Task: estimate the LAK ΔSCF on r2SCAN geometries result for amorphous In-Ga mixed oxide with a molar In-to-Ga ratio of 1:2 (quenched sample no. 8, free of defects) (remark: such values missed their lab check; a learned potential made the glass).
Answer: change in mean BE(O 1s) − mean BE(In 3d) vs. crystalline In<sub>2</sub>O<sub>3</sub> 0.22 eV and change in the average O 1s − Ga 2p binding energy difference relative to crystalline β-Ga<sub>2</sub>O<sub>3</sub> -0.07 eV

Q: What does r2SCAN ΔSCF give for In-Ga-Zn oxide (amorphous, 5:1:6 metal atomic ratio) (quenched sample no. 6, free of defects) (remark: such values missed their lab check; a learned potential made the glass)?
A: The change in mean BE(O 1s) − mean BE(In 3d) vs. crystalline In<sub>2</sub>O<sub>3</sub> is 0.01 eV, the change in the average O 1s − Ga 2p binding energy difference relative to crystalline β-Ga<sub>2</sub>O<sub>3</sub> is -0.40 eV and the change in mean BE(O 1s) − mean BE(Zn 2p) vs. crystalline ZnO is -0.39 eV.

Q: What does LAK ΔSCF on r2SCAN geometries give for amorphous In-Ga oxide (In:Ga = 2:1) (defect-free, quenched sample 7) (remark: such values missed their lab check; a learned potential made the glass)?
A: The change in mean BE(O 1s) − mean BE(In 3d) vs. crystalline In<sub>2</sub>O<sub>3</sub> is -0.01 eV and the change in the average O 1s − Ga 2p binding energy difference relative to crystalline β-Ga<sub>2</sub>O<sub>3</sub> is -0.49 eV.

Task: estimate the LAK ΔSCF on r2SCAN geometries result for In-Ga-Zn oxide (amorphous, 5:1:3 metal atomic ratio) (pristine) (remark: such values missed their lab check; a learned potential made the glass).
Answer: maximum over 6 quenched samples of the change in the average O 1s minus In 3d binding-energy separation relative to crystalline In<sub>2</sub>O<sub>3</sub> 0.08 eV, 1σ variation of the shift in mean ΔBE(O 1s − In 3d) across 6 quenched models 0.05 eV, sample-averaged shift (6 quenched samples) in the mean O 1s minus Zn 2p binding-energy difference, referenced to crystalline ZnO -0.46 eV, Δ(mean ΔBE O 1s − Zn 2p) vs crystalline ZnO, lowest among 6 quenched samples -0.58 eV, maximum over 6 quenched samples of the change in the average O 1s minus Zn 2p binding-energy separation relative to crystalline ZnO -0.37 eV and 1σ variation of the shift in mean ΔBE(O 1s − Zn 2p) across 6 quenched models 0.09 eV